Computed values

BiTaO4 (P-1), Ni substituting for Bi (site 2 of 2), 12.5% Ni
functional: LDA+U
cell spin magnetic moment: 1 μ_B
maximum spin magnetic moment on a single atom: 0.798 μ_B

Mo1 O6 Sr3 (R$\bar{3}$, no. 148), neutral O vacancy defect (VO) (site 1 of 2), 40-site supercell
functional: AM05
cell spin magnetic moment: 2 μ_B
maximum spin magnetic moment on a single atom: 0.645 μ_B

As1 Cu2 K4 Sb1 (Amm2, no. 38), C on the As site (CAs), 1-in-4 replacement
functional: r²SCAN+rVV10
cell spin magnetic moment: 1 μ_B
maximum spin magnetic moment on a single atom: 0.294 μ_B

cubic aluminum nitride (F$\bar{4}$3m, no. 216), Ru on the Al site (RuAl), x_Ru = 12.5%
functional: LDA
remark: doubtful: the moment doesn't fit the electron count, so bands are partly filled on this k-mesh
cell spin magnetic moment: 0.860 μ_B
maximum spin magnetic moment on a single atom: 0.459 μ_B

Al3 Ga1 In3 N7 (R3m, no. 160), neutral In self-interstitial ($\mathrm{In_{i}}$), 42-site supercell
functional: HSE06
cell spin magnetic moment: 1 μ_B
maximum spin magnetic moment on a single atom: 0.137 μ_B

tiemannite (mercuric selenide), Ni on the Hg site (NiHg), 1-in-16 replacement
functional: r2SCAN
cell spin magnetic moment: 2.074 μ_B
maximum spin magnetic moment on a single atom: 1.256 μ_B

Al$_{4}$CO$_{4}$ (aluminum tetraoxycarbide) (Cmc2$_{1}$, no. 36), Pt on the Al site (PtAl) (site 1 of 3), 1-in-24 replacement
functional: vdW-DF-C09
cell spin magnetic moment: 1 μ_B
maximum spin magnetic moment on a single atom: 0.341 μ_B

SrAl$_{4}$O$_{7}$ (strontium dialuminate) (C2/c, no. 15), vanadium on the Sr site, 1-in-4 replacement
functional: r²SCAN+rVV10
cell spin magnetic moment: 3 μ_B
maximum spin magnetic moment on a single atom: 2.519 μ_B